Computed values

PBE0 run on KNaCdSnS4 in C2 (remark: doubtful: it includes the strain energy of another functional's geometry) finished: energy relative to the I-4 order with 100% unlike pairs = 99.80 meV/atom